Crystal & Symmetry & Case & Theory & Remark & γ_surf [J m-2] \\
\hline
IrCuGa2 intermetallic & #123 & (111) surface plane & r²SCAN & perhaps lowered by a distortion & 0.86 \\
BaHgSe2 & Cmc21 & (150) surface & r2SCAN+rVV10 & - & 0.48 \\
Cd3Te2Br2(001) surface & #115 & - & r2SCAN+rVV10 & - & 0.13 \\
yttrium nickel silicide YNi2Si2 & #139 & (001) surface plane, no spin & r²SCAN & - & 1.88 \\
Cs4Li4Cu2Ga2Se5S3 & P1 & (001) surface & r²SCAN & may be polar & 0.86 \\
zinc beryllium oxide ZnBeO2 & #26 & (110) surface plane & r²SCAN & - & 1.04 \\
Sc2Hf3Ge4 & Pnma & (010) surface & r²SCAN & - & 1.36 \\
N3H12MgZn4In2F15(201) surface & #5 & - & r²SCAN & - & 0.41 \\
MgIrB & P6222 & (20-21) surface & r²SCAN & - & 1.71 \\
CoTc2MoTh2Si4(123) surface & #72 & - & r²SCAN & - & 1.69 \\
rhodium tin chloride RhSnCl5 & #19 & (120) surface plane & r²SCAN & - & 0.02 \\
tantalum molybdenum telluride TaMo5Te8 & #144 & (01-12) surface plane & r²SCAN & - & 0.38 \\
Ca23HgSb8B8O24(01-12) surface & #156 & - & r²SCAN & - & 0.88 \\
Ni6RuZn intermetallic & #141 & (101) surface plane & r²SCAN & - & 2.35 \\
RuIr2Zn9 intermetallic & #164 & (11-20) surface plane & r²SCAN & perhaps lowered by a distortion & 1.22 \\
tungsten cobalt germanide W2Co3Ge & #194 & (0001) surface plane, no spin & PBEsol & - & 2.86 \\
Fe4Co5 & I4/mmm & (110) surface & r²SCAN & - & 2.47 \\
GaSr4NaAs2Te3(001) surface & #14 & - & r2SCAN+rVV10 & - & 0.48 \\
AgLa2SbO6(011) surface & #14 & - & r²SCAN & may be polar & 1.11 \\
thulium rhodium germanide TmRhGe & #62 & (201) surface plane & r²SCAN & - & 1.58 \\
MgBeGeO4 & Pnma & (112) surface & r²SCAN & - & 1.57 \\
Ir2CuGa3 intermetallic & #5 & (130) surface plane & r²SCAN & - & 1.31 \\
VCu3Se2S2(110) surface & #35 & - & r²SCAN & may be polar & 0.67 \\
TiPt8 intermetallic & #139 & (301) surface plane & r²SCAN & - & 1.86 \\